Simulation summary

elementary step Ir(CH$_2$CHCH$_2$)$_3$* + O* ⟶ Ir(CH$_2$CHCH$_2$)$_2$* + CH$_2$CH(CH$_2$)O* on O-precovered Ir(211) at 7.7 O per nm², A = 1.82 nm² by rev-vdW-DF2 (remark: the barrier may be too low, as DFT didn't follow the whole path; DFT didn't follow the whole path) -> breaking Ir-C bond distance at the TS 2.20 Å, carbon-oxygen distance in the activated complex (bond being formed) 2.19 Å, modulus of the imaginary harmonic frequency of the transition structure on a rigid slab 118 1/cm, net charge on the adsorbate at the saddle point (Bader partitioning) -0.20 e, zero-point energy contribution to the forward activation barrier -0.09 eV